First-principles data

β-silicon nitride, S atom occupying a N lattice site, on the N site with 3 Si neighbours at a mean 1.73 Å, net spin 1 μB at charge 0 and 0 μB at charge -1 by r2SCAN + one-dimensional multiphonon theory with HSE06 coupling (remark: one charge is never the lowest (negative U); from an extrapolated curve; other routes probably dominate; such values missed their lab check badly, and real capture can be far faster) -> direct NMP hole capture cross section, 300 K, charge state -1 5.7e-20 cm²
baddeleyite-type hafnium oxide, Nb atom occupying a Hf lattice site next to an O vacancy defect, on the O site with 4 Hf neighbours at a mean 2.20 Å, net spin 1 μB at charge 0 and 2 μB at charge -1 by DD-r2SCAN + one-dimensional multiphonon theory with HSE06 coupling (remark: such values missed their lab check badly, and real capture can be far faster) -> σn (direct multiphonon, 300 K, q = 0) 7.2e-18 cm²
wurtzite GaN (space group P63mc), vacancy of Ga, net spin 3 μB at charge 0 and 2 μB at charge -1 by r2SCAN + one-dimensional multiphonon theory with HSE06 coupling (remark: the spin is unsure; the carrier changes its orbital on the way; other routes probably dominate; such values missed their lab check badly, and real capture can be far faster) -> direct NMP hole capture cross section, 300 K, charge state -1 5.3e-17 cm²
4H-silicon carbide, B atom occupying a Si lattice site next to a Si vacancy defect, on the hexagonal site of Si and the hexagonal site of Si, net spin 1 μB at charge 0 and 0 μB at charge -1 by r2SCAN + one-dimensional multiphonon theory with HSE06 coupling (remark: the same atoms are lower as another defect; may be a broken-symmetry spin state; the spin is unsure; from an extrapolated curve; other routes probably dominate; such values missed their lab check badly, and real capture can be far faster) -> σn (direct multiphonon, 300 K, q = 0) 5.8e-24 cm²
silicon-I, substitutional Au impurity next to a substitutional C impurity, net spin 0 μB at charge +1 and 1 μB at charge 0 by HISS + one-dimensional multiphonon theory with HSE06 coupling (remark: such values missed their lab check badly, and real capture can be far faster) -> direct NMP hole capture cross section, 300 K, charge state 0 5.5e-16 cm²